Crystal	Method	Remark	d(C_ads–Ti_surf), shortest [Å]	d(C_ads–Si_surf), shortest [Å]	d_max(C-C) within the adsorbate [Å]	Intra-adsorbate C–H bond length [Å]
cyclo[CCCCHCHCH]* on Si/Ti-terminated Ti₅Si₃(0001)	rev-vdW-DF2	the program warned about an electronic state	2.10	2.12	1.44	1.09